Computed values

r2SCAN run on amorphous In-Ga-Zn-O (In:Ga:Zn = 1:1:4), Ga atom (bonded to 5 O; 3.82 Å from the defect) at an O vacancy with one H 3.4 Å away (charge -1; as H on metal; the missing O was bonded to 1 Ga and 2 Zn; the metals nearest to the vacant site are Zn at 1.6 Å, Zn at 1.7 Å, Zn at 2.1 Å, Zn at 2.2 Å and Zn at 3.3 Å) (remark: such values missed their lab check; a learned potential made the glass; it may ionize in a larger cell; metals trap two of the electrons, and in HSE06 such forms are almost never as stable as charge +1; includes a lasting rearrangement of the glass) finished: gallium-71 quadrupolar coupling C_Q = 11.3 MHz, asymmetry parameter η of the electric field gradient tensor = 0.52
r2SCAN run on a-In-Ga-O (cation ratio In:Ga = 1:5), Ga atom (bonded to 4 O; 3.48 Å from the defect) at an O vacancy (charge +2; the missing O was bonded to 3 Ga; nearest metals Ga at 1.8 Å, Ga at 2.0 Å, Ga at 2.3 Å, Ga at 2.5 Å and Ga at 3.2 Å) (remark: such values missed their lab check; a learned potential made the glass; includes a lasting rearrangement of the glass) finished: gallium-71 quadrupolar coupling C_Q = 21.7 MHz, asymmetry parameter η of the electric field gradient tensor = 0.52
HSE06 on r2SCAN geometries run on a-Ga-Zn-O (cation ratio Ga:Zn = 5:1), Ga atom (bonded to 4 O; 2.39 Å from the defect) at interstitial H (charge -1; as H on metal; nearest metals Ga at 1.5 Å, Ga at 2.4 Å, Ga at 2.6 Å, Ga at 3.0 Å and Ga at 3.1 Å) (remark: such values missed their lab check; a learned potential made the glass; usually not the lowest form at this charge) finished: gallium-71 quadrupolar coupling C_Q = -10.2 MHz
r2SCAN run on a-In-Ga-O (cation ratio In:Ga = 2:1), Ga atom (bonded to 4 O; 3.48 Å from the defect) at an O vacancy holding one H (charge -1; as H on metal; the missing O was bonded to 3 In and 1 Ga; nearest metals In at 1.9 Å, Ga at 2.1 Å, In at 2.1 Å, In at 2.6 Å and In at 3.3 Å) (remark: such values missed their lab check; a learned potential made the glass; the structure isn't a minimum in HSE06; it may ionize in a larger cell; metals trap two of the electrons, and in HSE06 such forms are almost never as stable as charge +1) finished: gallium-71 quadrupolar coupling C_Q = 14.8 MHz, asymmetry parameter η of the electric field gradient tensor = 0.81
HSE06 on r2SCAN geometries run on non-crystalline Ga2O3, Ga atom (bonded to 4 O at 1.78 to 1.93 Å), melt-quench model no. 7, without defects (remark: such values missed their lab check; a learned potential made the glass) finished: gallium-71 quadrupolar coupling C_Q = 25.8 MHz
r2SCAN run on amorphous In-Ga-Zn-O (In:Ga:Zn = 3:1:2), Ga atom (neighbours O at 1.82, 1.87, 1.88, 1.93 and 2.21 Å; nearest metal Ga at 2.97 Å; 2.5 Å from the defect) at interstitial H (charge +1; as a hydroxyl; nearest metals In at 2.5 Å, Ga at 2.5 Å, In at 2.6 Å, In at 2.7 Å and Zn at 2.8 Å) (remark: such values missed their lab check; a learned potential made the glass) finished: gallium-71 quadrupolar coupling C_Q = 18.5 MHz, asymmetry parameter η of the electric field gradient tensor = 0.12
HSE06 on r2SCAN geometries run on a-Ga-Zn-O (cation ratio Ga:Zn = 2:1), Ga atom (bonded to 4 O; 3.35 Å from the defect) at interstitial H (charge +1; as a hydroxyl; nearest metals Ga at 2.5 Å, Ga at 2.6 Å, Ga at 2.7 Å, Zn at 2.9 Å and Ga at 2.9 Å) (remark: such values missed their lab check; a learned potential made the glass; includes a lasting rearrangement of the glass) finished: gallium-71 quadrupolar coupling C_Q = 19.4 MHz
LAK on r2SCAN geometries run on amorphous In-Ga-Zn-O (In:Ga:Zn = 1:4:1), Ga atom (bonded to 5 O; 3.97 Å from the defect) at interstitial H (charge -1; as a hydroxyl; nearest metals Ga at 2.5 Å, Zn at 2.5 Å, Ga at 2.5 Å, Ga at 2.5 Å and Ga at 2.7 Å) (remark: such values missed their lab check; a learned potential made the glass; metals trap two of the electrons, and in HSE06 such forms are almost never as stable as charge +1; includes a lasting rearrangement of the glass) finished: gallium-71 quadrupolar coupling C_Q = 16.6 MHz
HSE06 on r2SCAN geometries run on amorphous In-Ga-Zn-O (In:Ga:Zn = 1:1:2), Ga atom (bonded to 4 O; 3.34 Å from the defect) (the lower in coupling of 2 such) at an O vacancy (charge +2; the missing O was bonded to 2 In and 1 Ga; nearest metals In at 2.3 Å, In at 2.3 Å, Ga at 3.2 Å, Ga at 3.3 Å and Ga at 3.3 Å) (remark: such values missed their lab check; a learned potential made the glass; includes a lasting rearrangement of the glass) finished: gallium-71 quadrupolar coupling C_Q = 13.6 MHz
HSE06 on r2SCAN geometries run on amorphous In-Ga-Zn-O (In:Ga:Zn = 3:2:1), Ga atom (bonded to 4 O; 3.66 Å from the defect) at interstitial H (charge +1; as a hydroxyl; nearest metals Zn at 2.4 Å, Ga at 2.5 Å, Zn at 2.5 Å, In at 2.9 Å and In at 3.1 Å) (remark: such values missed their lab check; a learned potential made the glass; the sign means little, as η is near 1) finished: gallium-71 quadrupolar coupling C_Q = -11.0 MHz
LAK on r2SCAN geometries run on amorphous In-Ga oxide (In:Ga = 1:2), Ga atom (bonded to 4 O; 3.93 Å from the defect) at an O vacancy holding one H (charge -1; as H on metal; the missing O was bonded to 1 In and 2 Ga; nearest metals Ga at 1.5 Å, In at 1.6 Å, Ga at 2.3 Å, Ga at 3.3 Å and In at 3.4 Å) (remark: such values missed their lab check; a learned potential made the glass; metals trap two of the electrons, and in HSE06 such forms are almost never as stable as charge +1) finished: gallium-71 quadrupolar coupling C_Q = -14.2 MHz
HSE06 on r2SCAN geometries run on amorphous Ga-Zn oxide (Ga:Zn = 1:1), Ga atom (bonded to 4 O; 3.21 Å from the defect) at an O vacancy (charge +2; the missing O was bonded to 2 Ga and 2 Zn; nearest metals Ga at 2.2 Å, Zn at 2.4 Å, Zn at 2.5 Å, Ga at 2.6 Å and Ga at 3.2 Å) (remark: such values missed their lab check; a learned potential made the glass) finished: gallium-71 quadrupolar coupling C_Q = 13.6 MHz
LAK on r2SCAN geometries run on amorphous In-Ga-Zn oxide (In:Ga:Zn = 2:3:1), Ga atom (bonded to 4 O; to 5 O without the defect; 2.30 Å from the defect) at an O vacancy holding two H (charge +2; as one H on metal and a hydroxyl; the missing O was bonded to 1 In, 2 Ga and 1 Zn; nearest metals Ga at 1.8 Å, Ga at 2.3 Å, In at 2.4 Å, Zn at 2.8 Å and Ga at 3.4 Å) (remark: such values missed their lab check; a learned potential made the glass) finished: gallium-71 quadrupolar coupling C_Q = -15.9 MHz
LAK on r2SCAN geometries run on amorphous In-Ga-Zn oxide (In:Ga:Zn = 1:2:1), Ga atom (bonded to 5 O; 3.17 Å from the defect) at interstitial H (charge +1; as a hydroxyl; nearest metals Ga at 2.4 Å, Ga at 2.5 Å, Zn at 2.9 Å, In at 3.1 Å and Ga at 3.2 Å) (remark: such values missed their lab check; a learned potential made the glass) finished: gallium-71 quadrupolar coupling C_Q = -21.6 MHz
LAK on r2SCAN geometries run on a-Ga-Zn-O (cation ratio Ga:Zn = 1:2), Ga atom (bonded to 4 O; 3.95 Å from the defect) at an O vacancy holding one H (charge -1; as H on metal; the missing O was bonded to 1 Ga and 3 Zn; nearest metals Zn at 1.3 Å, Ga at 1.7 Å, Zn at 2.0 Å, Zn at 2.1 Å and Zn at 3.2 Å) (remark: such values missed their lab check; a learned potential made the glass; it may ionize in a larger cell; metals trap two of the electrons, and in HSE06 such forms are almost never as stable as charge +1) finished: gallium-71 quadrupolar coupling C_Q = 15.8 MHz
HSE06 on r2SCAN geometries run on low-density a-InGaZnO4 (ρ = 5.53 g/cm³), Ga atom (bonded to 4 O; 3.34 Å from the defect) at two interstitial H from a split H2 (charge 0; as one H on metal and a hydroxyl; the metals nearest to either H are Zn at 1.7 Å, Zn at 1.7 Å, Zn at 2.3 Å, Ga at 2.4 Å and Ga at 2.6 Å) (remark: such values missed their lab check; a learned potential made the glass) finished: gallium-71 quadrupolar coupling C_Q = 17.2 MHz